When the reaction O-Al(OiPr)2* + H2O → O-Al(OH)(OiPr)* + iPrOH (co-reactant's ligand exchange; following O-H* + Al(OiPr)3 → O-Al(OiPr)2* + iPrOH; the grafted Al is bonded to one O and one OH of the surface) on α-cristobalite SiO₂(101) surface with 4.9 single silanol groups/nm² (periodic cell with a 1.63 nm² cross section) is calculated with rev-vdW-DF2//r²SCAN+rVV10 (remark: r2SCAN+rVV10 missed its lab check on barriers), the activation energy from the adsorbed state is 0.30 eV, the energy of the transition state with respect to the infinitely separated reactants is -0.74 eV and the activation barrier for the reverse reaction, starting from the adsorbed products is 0.09 eV.